Computed values

Calculations on SiH2I2 adsorbed on the Si-terminated CoSi2(111) surface pre-covered by 5.4 Co nm⁻² (surface cell area 1.12 nm²) with rev-vdW-DF2 (remark: an adsorbed state may be short-lived; it may split as it lands) yield a shortest I-Co distance (adsorbate I, surface Co) of 2.55 Å, a shortest Si-Co distance (adsorbate Si, surface Co) of 2.17 Å, a shortest Si_ads–Si_surf distance of 2.89 Å, a shortest H-Co distance (adsorbate H, surface Co) of 1.53 Å, a d_max(I-Si) within the adsorbate of 2.64 Å and a d_max(Si-H) within the adsorbate of 1.88 Å.
With rev-vdW-DF2, we obtain for atomic I adsorbed on Co/Si-terminated CoSi(100) precovered with 3.2 Me-amd per nm² (1.56 nm² cell, Me-amd: N,N'-dimethylacetamidinate) (remark: the layer has a lower arrangement that the search missed) a shortest I-Co distance (adsorbate I, surface Co) of 2.64 Å and a shortest I-Si distance (adsorbate I, surface Si) of 3.11 Å.